First-principles data

Q: What does r2SCAN+U give for BaSr7Cu8F32 in I422 (remark: the magnetic order is undecided)?
A: The largest local moment is 0.79 μ_B, the magnetization is 0.00 T and the FM stabilisation energy against the most favourable competing order is -1 meV per magnetic atom.